Simulation summary

Task: estimate the DFT (PBEsol) result for the (100) surface of Pd5Sn (C2/m) (4.1 Å film).
Answer: vacuum work function 4.7 eV

Q: What does mBEEF give for the (110) surface of Ta2CN (Cmc21) (12.4 Å film)?
A: The vacuum work function is 3.0 eV.

Q: What does r2SCAN meta-GGA give for a (001)-oriented surface of tetragonal NiBi₂O₆ (#136) (film 4.9 angstroms in thickness)?
A: The vacuum work function is 5.3 eV.

Q: What does DFT (PBEsol) give for a (101̄0)-oriented surface of trigonal Cr₂Al (#164) (film 14.1 angstroms in thickness)?
A: The vacuum work function is 4.0 eV.

Task: estimate the r2SCAN meta-GGA result for a (112̄0)-oriented surface of rhombohedral BaPtAl₂ (#160) (film 4.4 angstroms in thickness).
Answer: vacuum work function 3.1 eV

Task: estimate the DFT (PBEsol) result for a thin (101)-oriented layer of Zr₅Ga₃ (thickness ≈ 7 Å, Al substituted for the outermost Ga).
Answer: vacuum work function 3.8 eV

Q: What does r2SCAN meta-GGA give for a (112̄0)-oriented surface of hexagonal Ti₄AuZnC₂ (#187) (film 4.5 angstroms in thickness)?
A: The vacuum work function is 3.5 eV.

Q: What does DFT (PBEsol) give for a thin (010)-oriented layer of Ag₅Cu (~8 Å slab cut parallel to {11-20} of the hexagonal parent structure, with Zn occupying the outermost Ag sites)?
A: The vacuum work function is 4.3 eV.